Pt 4-mer on Si(111) with a complete CH₃ termination of one CH₃ on every top Si atom, lowest-energy structure found, unreacted with the surface | HSE06+D3(BJ)//r²SCAN+rVV10 (remark: the same calculation in r2SCAN+rVV10 missed its lab check; rests on an intact structure that is metastable against reacting with the surface) | binding energy per atom against free atoms (positive if bound) 2.89 eV | energy to split into adsorbed clusters of 2 and 2 atoms 3.65 eV
platinum cluster (n = 6) on a bare alpha-phase Al₂O₃(0001) substrate, lowest-energy structure found, unreacted with the surface | PBEsol (remark: the same calculation in r2SCAN+rVV10 missed its lab check; the program warned about an electronic state) | binding energy per atom against free atoms (positive if bound) 4.60 eV